Calculated properties

## strontium hafnium oxide (Pnma)
r²SCAN results
fixed-lattice dE_VBM/dT at 300 K: 0.50 meV/K
VBM ZPR (fixed lattice): 464 meV
electron–phonon renormalisation of the valence band maximum at 300 K with fixed lattice parameters: 549 meV

## thortveitite-type indium pyrosilicate
r²SCAN results
fixed-lattice dE_CBM/dT at 300 K: -0.29 meV/K
ZPR_c at fixed lattice constants: -169 meV
conduction band edge shift at 300 K (fixed lattice): -219 meV